Simulation summary

We ran HSE06 on Ga2BAs3 (space group Cmc21, #36) and found that its calculated smallest direct gap is 1.074 eV. When Zn3S2Se (space group P63mc) (at 4 GPa) is calculated with SevenNet-l3i5 (machine-learned potential), the volume is 20.3 Å³/atom. When Mo2NiPt (space group Pmm2) is calculated with r²SCAN, the volume is 14.1 Å³/atom. We ran LDA on Co3Pd2Si5 (cobalt palladium silicide) (space group P4/mmm, #123) and found that its density of states within about 0.2 eV of the Fermi level is 0.730 states/eV per atom. When IrRh3 intermetallic (space group Pm-3m, #221) is calculated with RPA@r2SCAN, the formation energy is 0.01 eV/atom. We ran HSE06 on stannite-type ZnCu2SiTe4 and found that its calculated band gap is 1.12 eV. Measurements on it find a band gap of 1.47 eV (tetragonal). We ran PBEsol+DMFT on HfCo4Ge3 (space group I4/mmm) and found that its largest lasting moment of a d shell in the paramagnet is 0.288 μB, its largest instantaneous moment of a d shell is 1.393 μB and its mass enhancement of the quasiparticles is 1.528. When trirutile VTa2O6 (+3% biaxial strain in the (001) plane) is calculated with r2SCANh (remark: not the ground state), the calculated band gap is 1.29 eV. When AuCrTe2 (gold chromium telluride) (space group Cm, #8) is calculated with r²SCAN (remark: not the ground state), the net magnetic moment is 0.00 μB/atom. We ran HSE06+D3 on SnTeS4 (space group P2/m, #10) and found that its shortest distance from Sn to its first shell of neighbours is 2.566 Å and its longest distance from Sn to its first shell of neighbours is 2.568 Å. When FeCo2Al3 (space group I4/mmm) (I4/mmm order with 56% unlike pairs) is calculated with MACE-MPA-0 (machine-learned potential), the volume is 11.6 Å³/atom. We ran LDA on C5H8N4O4 (space group Cc, #9) (at 4 GPa) and found that its calculated band gap is 2.93 eV. When CuNiCo2O4 (space group P2/m) is calculated with r²SCAN, the mean distance from the Ni site to its 2 nearest neighbours is 1.819 Å. When W4Se6TeS (space group P1, #1) is calculated with HSE06+D3(BJ), the formation energy is -0.48 eV/atom. When Zn2Hg5Se3Te4 (space group R3m, #160) is calculated with r²SCAN, the formation energy is -0.31 eV/atom. When Al8Co2Ni2W3Ru (space group Fmmm, #69) is calculated with r2SCAN+rVV10, the density of states within about 0.4 eV of the Fermi level is 0.603 states/eV per atom. We ran rev-vdW-DF2 on V2Sn2SSe7 (space group P3m1, #156) and found that its net magnetic moment is 0.06 μB/atom. We ran HSE06+D3(BJ) on C6H2Br2N2O (space group P212121) (at 3 GPa) and found that its calculated smallest direct gap is 2.631 eV and its hole mass (harmonic mean over directions) is 5.590 m_e. When PbCdS2 (lead cadmium sulfide) (space group P3m1, #156) (at 2 GPa) is calculated with HSE06@PBE, the calculated band gap is 1.67 eV. We ran r2SCAN+rVV10+SOC on C10H6O2 (space group P-1, #2) (remark: doubtful) and found that its mean electron effective mass is 2.16 m_e. When CoGaAl intermetallic (space group P42/mmc, #131) (+2% uniaxial strain along [001]) is calculated with r²SCAN, the mean transverse strain is -0.470 %. When Fe4CoNi2 intermetallic (space group Fmm2, #42) (+3% biaxial strain in the (001) plane, other dimensions held) is calculated with PBEsol, the density of states within about 0.2 eV of the Fermi level is 0.884 states/eV per atom, the spin polarisation near the Fermi level is -42.52 %, the largest spin moment on one atom is 2.708 μB, the energy relative to the unstrained cell is 25.91 meV/atom and the mean in-plane stress, positive in tension is 12.07 GPa. We ran r²SCAN on double perovskite ScNaCs2Cl6 (space group Fm-3m, #225) (remark: doubtful) and found that its hole mass (harmonic mean over directions) is 1.776 m_e. When Ag (space group Fm-3m) (-0.75% biaxial strain in the (110) plane) is calculated with LDA, the density of states within about 0.2 eV of the Fermi level is 0.269 states/eV per atom and the mean Fermi velocity is 14.05 10⁵ m/s. When Cd2Zn2SSeTe2 (space group Amm2, #38) (-1.6% biaxial strain in the (001) plane) is calculated with MACE-MPA-0+D3(BJ) (machine-learned potential), the energy relative to the unstrained cell is 1.956 meV/atom and the mean in-plane stress, positive in tension is -0.720 GPa. We ran PBEsol on Pu4BiN3 (plutonium bismuth nitride) (space group Pm-3m, #221) and found that its volume is 19.7 Å³/atom. We ran HSE06@PBE on PbCd5S3Se3 (space group P3m1, #156) and found that its calculated smallest direct gap is 1.698 eV. When C4H12Cl2PtS2 (space group P21/c, #14) (at 0.5 GPa) is calculated with HSE06+D3, the calculated band gap is 4.04 eV. We ran TASK on Cd8S6TeSe (space group Pm, #6) and found that its median energy of the optical transitions is 7.002 eV. We ran HSE06+D3 on C10H6S2 (space group P-1) (at 0.5 GPa) and found that its calculated band gap is 3.27 eV. We ran PBEsol on OsO3 (osmium oxide) (space group P6/mmm, #191) and found that its volume is 10.3 Å³/atom. We ran BEEF-vdW on RhRu7 intermetallic (space group Fm-3m, #225) and found that its formation energy is 0.09 eV/atom.